Calculated properties

## Pb5SSe4 (Immm, orthorhombic)
mBJ results
remark: doubtful
CBM effective mass: 0.20 m_0

## KYBiTaO6 (P4mm), on the lattice of KLaBiTaO6
GGA-PBE results
⟨d_NN⟩: 2.169 angstrom
mean distance between the yttrium site and the 12 closest atoms: 2.703 angstrom